crystal; symmetry; case; theory; remark; result
antimony pentachloride; P21/c, monoclinic; under 2 GPa; rVV10; -; CBM effective mass 0.62 m0
CaAuGa6; P4/mmm, tetragonal; +3% biaxial strain parallel to (001); MS-PBEl; -; computed band-gap energy 0.00 eV
Pb3HgS3Se; R3m, rhombohedral; -; PET-OMAD-S (machine-learned potential); without LO-TO splitting; top zone-centre optical mode 215 cm-1
titanium carbide; Cmmm, orthorhombic; -; LDA; -; "density of electronic states g(E) within roughly 0.2 eV on either side of the Fermi level 0.298 states/eV per atom; average Fermi velocity 5.020 10⁵ m/s"
RuGaH6; R-3, rhombohedral; -; GGA-PBEsol; -; ΔE_f 0.34 eV per atom
Eu6Ir2N6O; R-3, rhombohedral; -; PBE+U; -; magnetic moment 2.67 Bohr magnetons per atom
θ-tantalum nitride; -; -; r²SCAN; -; density of electronic states g(E) within roughly 0.2 eV on either side of the Fermi level 0.028 states/eV per atom
NaBaZnSb; F-43m, cubic; -; HSE06; doubtful; hole conductivity effective mass (directional harmonic mean) 0.669 m0
LaIr2Ga2; P4/nmm, tetragonal; -; PET-OMat-S (machine-learned potential); -; incompressibility 130 GPa
C6N6O3; P21/c, monoclinic; under 2 GPa; HSE06+D3(BJ); -; computed direct band gap 5.075 eV
InCdCrBr6; P312, trigonal; -; SevenNet-l3i5 (machine-learned potential); without LO-TO splitting; top zone-centre optical mode 249 cm-1
La2Rh4FeP3; P-4m2, tetragonal; -; PET-OMat-S (machine-learned potential); -; "elastic stiffness c44 75.78 GPa; Hill-averaged Poisson ratio 0.312; polycrystalline longitudinal sound velocity 5.333 km s⁻¹; transverse sound velocity v_t of the polycrystalline aggregate 2.788 km s⁻¹; Debye temperature from elastic wave velocities 360.4 K"